Calculated properties

hexagonal Ca-Mg-In compound CaMgIn (space group P-62m) by DFT (PBEsol) -> lowest q = 0 optical phonon frequency ν_opt (minus sign if imaginary) 79.48 cm⁻¹
trigonal Cd2Hg2SSe3(11-20) (space group P3m1), 10.7-Å-thick slab by r2SCAN meta-GGA -> surface energy per unit area 0.24 J m-2
trigonal Ru-Ir compound RuIr(10-10) (space group P-3m1), 4.7-Å-thick slab by optB88-vdW -> average DOS within approximately ±0.2 eV of the Fermi level 1.109 states/eV per atom
NbW4Mo (space group Amm2), (010) surface, 9.5 Å film by HSE06 hybrid DFT -> calculated Eg 0.00 eV
orthorhombic Ni-Al compound NiAl3 (space group Pnma), Pt_Ni, 1 in every 8 substituted by HISS -> average DOS within approximately ±0.4 eV of the Fermi level 0.216 states/eV per atom
AlB2-type YB2 (space group P6/mmm), (10-11) surface, 6.8 Å film by DFT-LDA (remark: doubtful: it includes the strain energy of another functional's geometry) -> surface energy per unit area 2.16 J m-2
Cu3Au-type TiPt3, Pd_Ti, 1 in every 8 substituted by r2SCAN meta-GGA -> lattice constant a 3.920 Å, average distance from the impurity site to the 12 nearest atoms 2.811 Å, relative variation of the volume per atom -0.062 %
SrMg2N2 (space group P4mm), neutral Sr vacancy, 30-atom cell, from the pure elements by MACE-MPA-0 (machine-learned potential) -> formation energy 1.61 eV